With PBE+D4, we obtain for CeCuBi in F-43m, no. 216 a total magnetic moment per atom of 0.32 μ_B/atom.

Calculations on the (11-20) facet of LiDyS2 in R-3m, no. 166 (3.9 Å film) with DFT (PBE) yield a total magnetic moment per atom of 1.25 μ_B/atom.

Calculations on the (001) facet of Fe4Co in I4/mmm, no. 139 (14.3 Å film) with r²SCAN+rVV10 yield a total magnetic moment per atom of 2.63 μ_B/atom.

Calculations on a two-dimensional crystal of CuFeI4 in P2/m, no. 10 (1 layer) with rev-vdW-DF2 yield a total magnetic moment per atom of 0.76 μ_B/atom.

With r2SCAN meta-GGA, we obtain for the (11-20) facet of KGdO2 in R-3m, no. 166 (7.0 Å film) a total magnetic moment per atom of 1.75 μ_B/atom.

Calculations on V2Te3 in R-3, no. 148 with DFT (PBEsol) yield a total magnetic moment per atom of 0.80 μ_B/atom.

With DFT (PBE), we obtain for Ni in I4/mmm, no. 139 a total magnetic moment per atom of 0.63 μ_B/atom. In the lab, Ni (Fm-3m) shows a saturation moment per atom of 0.604 μB (extrapolated to 0 K).

With DFT-LDA, we obtain for TiBr3 in R-3 a total magnetic moment per atom of 0.25 μ_B/atom.

With PBE+D2, we obtain for a sheet of NiClBr in R3m (2 layers) a total magnetic moment per atom of 0.67 μ_B/atom.

With HSE06 hybrid DFT, we obtain for Cs2CoNiCl6 in P-3m1, no. 164 a total magnetic moment per atom of 0.50 μ_B/atom.

With DFT (PBEsol), we obtain for the (110) surface of CoNi2Cu in Pmm2 (6.0 Å film) a total magnetic moment per atom of 0.76 μ_B/atom.

With DFT (PBEsol), we obtain for Mn2FeCo5 in C2/m, no. 12 a total magnetic moment per atom of 2.01 μ_B/atom.

With AM05, we obtain for the (11-20) facet of NiPt in P-6m2, no. 187 (8.0 Å film) a total magnetic moment per atom of 0.57 μ_B/atom.

With PBE+D2, we obtain for a two-dimensional crystal of rhombohedral CrCl3 (2 layers) a total magnetic moment per atom of 0.75 μ_B/atom.

With DFT (PBE), we obtain for the (001) facet of VO2(R) (7.1 Å film) a total magnetic moment per atom of 0.20 μ_B/atom.

Calculations on the (111) facet of MoCo3 in Pm-3m, no. 221 (8.2 Å film) with r2SCAN meta-GGA (remark: doubtful) yield a total magnetic moment per atom of 0.47 μ_B/atom.

Calculations on Co10Ag3Pd in Pm, no. 6 with DFT-LDA yield a total magnetic moment per atom of 1.20 μ_B/atom.

With DFT (PBEsol), we obtain for CaMnSi in P4/nmm, no. 129 a total magnetic moment per atom of 0.62 μ_B/atom.

Calculations on Ca2VTaO6 in P4/mmm, no. 123 with DFT (PBE) yield a total magnetic moment per atom of 0.19 μ_B/atom.

Calculations on the (001) facet of fcc Fe in Fm-3m, no. 225 (3.5 Å film) with DFT (PBE) (remark: not the ground state) yield a total magnetic moment per atom of 2.75 μ_B/atom.

Calculations on the (010) surface of RhCoPt2 in C2/m (4.0 Å film) with DFT (PBEsol) yield a total magnetic moment per atom of 0.91 μ_B/atom.

Calculations on CrVO3 in R3c, no. 161 with r²SCAN+rVV10 (remark: not the ground state) yield a total magnetic moment per atom of 1.00 μ_B/atom.

Calculations on the (010) facet of CrTiHfN3 in Imm2, no. 44 (4.3 Å film) with HSE03 yield a total magnetic moment per atom of 0.56 μ_B/atom.

With DFT (PBEsol), we obtain for the (001) facet of beta-FeB (4.0 Å film) a total magnetic moment per atom of 0.99 μ_B/atom.

With r²SCAN+rVV10, we obtain for a two-dimensional crystal of CdI2-type FeI2 (3 layers) (remark: not the ground state) a total magnetic moment per atom of 1.33 μ_B/atom.

Calculations on the (010) facet of Ca3MnO4 in C2/m, no. 12 (6.6 Å film) with PBE+U yield a total magnetic moment per atom of 0.62 μ_B/atom.

Calculations on the (100) surface of VMnP in P4/nmm (3.5 Å film) with revPBE (remark: doubtful) yield a total magnetic moment per atom of 0.96 μ_B/atom.

With revPBE, we obtain for rock-salt CrN in Fm-3m, no. 225 (remark: not the ground state) a total magnetic moment per atom of 1.10 μ_B/atom.

With DFT (PBEsol), we obtain for the (100) facet of LiCoPO4 in I-4, no. 82 (7.1 Å film) a total magnetic moment per atom of 0.43 μ_B/atom.

With DFT (PBE), we obtain for a sheet of CrI2Cl a total magnetic moment per atom of 0.75 μ_B/atom.

Calculations on MgCdCr4Se8 in F-43m, no. 216 with mBJ yield a total magnetic moment per atom of 0.86 μ_B/atom.

Calculations on Tl2VCS in P-6m2 with r2SCAN meta-GGA yield a total magnetic moment per atom of 0.20 μ_B/atom.